PBEsol gives polar orthorhombic ZrO2 (space group 29) with cation-site Ba at 3.12% and compensating O vacancies on 1.56% of the O sublattice ((001) film at +3% biaxial strain, one quasi-random Zr31BaO63 cell, uniform polarization reversal with oxygen crossing the cation planes, through Pbcm) (remark: not checked against measurements) a switching barrier of 143.4 meV per formula unit, an energy of the reversed state relative to the start, with the dopants left in place of 0.0 meV per formula unit and a spontaneous polarization (half the charge switched along c) of 70.7 μC/cm².

HSE06 on r2SCAN+rVV10 geometries gives polar Pca2₁ orthorhombic ZrO2 ((001) film at -2% biaxial strain, lowest unconstrained path found for polarization reversal in 32 formula units) (remark: not checked against measurements; the path passes a structure below both polar states) a switching barrier of 31.3 meV per formula unit.

r2SCAN+rVV10 predicts that Ca/Mo co-substituted Pca2₁ HfO2 (Ca on 6.25% of cation sites, Mo on 6.25% of cation sites) (stress-free, one quasi-random Hf28Ca2Mo2O64 cell, uniform polarization reversal with the polar and spacer layers swapping roles) (remark: not checked against measurements; another path to the same state is lower) has a switching barrier of 63.6 meV per formula unit.

r2SCAN+rVV10 gives Lu/Nb co-substituted Pca2₁ HfO2 (Lu on 6.25% of cation sites, Nb on 6.25% of cation sites) (stress-free, one quasi-random Hf28Lu2Nb2O64 cell, uniform polarization reversal with oxygen crossing the cation planes, through Pbcm) (remark: not checked against measurements) a switching barrier of 158.6 meV per formula unit, an energy of the reversed state relative to the start, with the dopants left in place of 0.9 meV per formula unit and a spontaneous polarization (half the charge switched along c) of 67.7 μC/cm².